Calculated properties

HF-induced scission of the Si–O linkage of Si(OH)2F-OH in the aqueous phase, associative pathway, 3 additional explicit waters, etchant concentration 1 mol/L; B3LYP-D4/C-PCM (remark: this method missed its lab check); Gibbs energy rise at 25 °C (between the two points that set ωB97M-V's barrier): 39.5 kJ/mol
Ge-H scission by HF2⁻ (aq., GeH2(SiH3)-H cluster for SiGe), direct mechanism with no adduct intermediate, 3 additional explicit waters, etchant concentration 1 mol/L; B3LYP-D4/C-PCM (remark: this method missed its lab check; ωB97M-V's barriers for Ge and SiGe are far above those from measured etch rates); Gibbs energy rise at 25 °C (between the two points that set ωB97M-V's barrier): 133.2 kJ/mol
hydrolysis of the Ge–O bond in the GeO2 cluster model Ge(OH)3-OGeH3 by H2O in aqueous solution, +3 explicit H2O, pure H2O, associative; B3LYP-D4/C-PCM (remark: this method missed its lab check); Gibbs energy rise at 25 °C (between the two points that set ωB97M-V's barrier): 60.1 kJ/mol
F⁻-promoted hydrolytic cleavage of the Si–N bond of Si(NH2)2(OH)-NHSiH3 (a cluster representing silicon nitride) in water, associative pathway, 3 additional explicit waters, etchant concentration 1 mol/L; B3LYP-D4/C-PCM (remark: this method missed its lab check; ωB97M-V's Si-N barriers are far below those from measured etch rates); Gibbs energy rise at 25 °C (between the two points that set ωB97M-V's barrier): 74.9 kJ/mol